{"formula": "bulk AlF3", "sg": "R-3c", "case": "etch reaction AlF3(s) + 2 Hacnac(g) → AlF(acnac)2(g) + 2 HF(g) (acnac = 4-iminopent-2-en-2-olate)", "xc": "ωB97M-V//r2SCAN+rVV10", "remark": "only r2SCAN+rVV10 has a lab check's verdict", "overall reaction energy per atom removed [eV]": 2.36}
{"formula": "thermal ALD of rhodium on Rh(111) with [RhCl(PF3)2]2 as the precursor and HCOOH as the co-reactant", "case": "doses: 10 Pa for 2 s then 100 Pa for 10 s, with 5 s purges", "xc": "a mean-field microkinetic model on rev-vdW-DF2 (worse than guessing on published processes)", "remark": "this model missed its lab check", "T_max of the ALD window (temperature scan from 50 to 400 °C) [°C]": 250}
{"formula": "wurtzite beryllium oxide", "sg": "P63mc, #186", "case": "interstitial S (S_i) diffusion, path: the lowest for long-range travel, charge -2", "xc": "HSE06 hybrid DFT", "remark": "not checked against measurements", "diffusion energy barrier [eV]": 3.59, "ΔV_m (> 0 if the migration barrier rises under compression) [Å^3]": 2.7, "dE_m/dε for in-plane biaxial strain, (001) plane (ε > 0 in tension) [meV/%]": -250, "min. dE_m/dε over orientations (uniaxial stress ∥ [100], tensile ε > 0) [meV/%]": -238, "max. dE_m/dε over orientations (uniaxial stress ∥ [100], tensile ε > 0) [meV/%]": 77}
{"formula": "gas-phase reaction HfCp2Cl2 + SiH3NHSiH3 → Hf(N(SiH3)2)Cp2Cl + HCl", "case": "second reactant: a molecular model of an imide bridge; surface modeled: silicon nitride", "xc": "ωB97X-D3(BJ)", "reaction entropy ΔS_r (298 K, 1 bar) [J/(mol K)]": -43.8}
{"formula": "CH4 on fluorinated hexagonal La2O3(0001) exposing 15.0 F per 100 Å²", "case": "molecularly adsorbed at 0.83 per nm²", "xc": "r2SCAN+rVV10", "remark": "not checked against measurements; one of several forms of this termination; the surface is metastable, as it has a lower form", "energy of adsorption, negative when adsorption is favorable [eV]": -0.23}
{"formula": "bare Co(0001) surface", "case": "B atom (in BCl2; bonded to 2 Cl, and to 3 Co of the surface) of the adsorbed product of the step BCl3 → BCl2* + Cl*, areal coverage of 1.19 per square nanometer", "xc": "PBEsol ΔSCF on r2SCAN+rVV10 geometries", "remark": "not checked against measurements; the product may have lower forms", "work-function-corrected B 1s binding energy shift vs. B with 3 bonded Cl neighbours in BCl3 vapour (Φ of the adsorbate-free surface added) [eV]": -4.30}
{"formula": "reaction C2H6* → 2 CH3* on Mo/Si-terminated tetragonal MoSi2(110)", "xc": "RPBE//rev-vdW-DF2", "E_TS − E(gas-phase reactant) [eV]": 3.01}
{"formula": "P on Si's site with added H near the HfO2/SiO2/Si0.75Ge0.25(001) interface, with Si0.75Ge0.25 strained to Si", "case": "distance into Si0.75Ge0.25 from interface 1: 2.1 Å (upper (001) face of Si0.75Ge0.25, SiO2 overlayer)", "xc": "HSE06 hybrid DFT", "remark": "one site in one model; shallow levels aren't counted; includes a wider rearrangement of the stack", "lowest-energy charge state over the entire Si0.75Ge0.25 bandgap [e]": 0.00}